Simulation summary

[PBEsol on rescaled r2SCAN geometries] rhodium silicide (Pnma, no. 62), V_Si–Br complex, 6 Rh and 4 Si around the bromine atom (remark: not checked against measurements; the lowest interstitial has a host atom off its site, which may take a high barrier to reach; the small cell strains the interstitial, raising its energy): Eb of interstitial Br to the vacancy (no ZPE, Eb > 0 for attraction) = 5.56 eV, Br–vacancy binding energy (relative to interstitial Br, positive for attraction, with r2SCAN ZPE correction) = 5.56 eV
[r2SCAN+rVV10 on rescaled r2SCAN geometries] tungsten mononitride (Pm-3m, no. 221), V_W–Br complex, Br coordinated by 3 W and 7 N, host N displaced from the lattice sites (remark: not checked against measurements; the lowest interstitial has a host atom off its site, which may take a high barrier to reach; in the undisturbed crystal it would dissolve less, bind to vacancies much more strongly and perhaps move faster; the small cell strains the interstitial, raising its energy): Eb of interstitial Br to the vacancy (no ZPE, Eb > 0 for attraction) = 4.72 eV, Br–vacancy binding energy (relative to interstitial Br, positive for attraction, with r2SCAN ZPE correction) = 4.72 eV